Calculated properties

When W2Mo2Te5SSe2 (Cm) (+2.4% biaxial strain in (100), no Poisson relaxation) is calculated with rVV10, the hole mass (harmonic mean over directions) is 1.158 m_e, the energy relative to the unstrained cell is 13.96 meV/atom and the mean in-plane stress, positive in tension is 3.660 GPa.
When Al2AsSb (P3m1) is calculated with r²SCAN, the hole mass (harmonic mean over directions) is 0.266 m_e.
We ran GGA-PBEsol on SiO2 (silica) (P1) (ε_biax = -2.4% in the (001) plane) (remark: doubtful) and found that its hole mass (harmonic mean over directions) is 6.512 m_e.
We ran r2SCAN+D3(BJ) on vacancy-ordered double perovskite cesium hexachlorostannate (+1.6% uniaxial deformation along [001]) (remark: doubtful) and found that its hole mass (harmonic mean over directions) is 1.692 m_e.